{"formula": "tetragonal CoNiAl2", "sg": "P4/mmm", "xc": "r2SCAN", "average DOS within approximately ±0.2 eV of the Fermi level [states/eV per atom]": 0.540, "mean carrier speed at the Fermi energy [10⁵ m/s]": 3.659}
{"formula": "tetragonal Mg6SnAl", "sg": "P4/mmm", "xc": "HSEsol", "average DOS within approximately ±0.2 eV of the Fermi level [states/eV per atom]": 0.348}
{"formula": "orthorhombic YGa", "sg": "Cmcm", "case": "+2% uniaxial strain parallel to [100]", "xc": "LDA", "average DOS within approximately ±0.2 eV of the Fermi level [states/eV per atom]": 0.830, "mean carrier speed at the Fermi energy [10⁵ m/s]": 2.956}
{"formula": "monoclinic FeCo3Ni", "sg": "P21/m", "xc": "PBEsol", "average DOS within approximately ±0.2 eV of the Fermi level [states/eV per atom]": 0.954, "spin polarization near EF [%]": -66.60, "maximum local spin moment [μB]": 2.572}